DFT results

Formula; Symmetry; Method; Remark; Calculated minimum vertical band gap [eV]
orthorhombic intermetallic Cs2PtBi2; Cmcm; r²SCAN; -; 0.714
monoclinic MgPb2SnS4 (magnesium lead tin sulfide); C2/m; LC-ωPBE; doubtful: the step to a band edge, which was taken from another method's bands, may not hold here; 4.850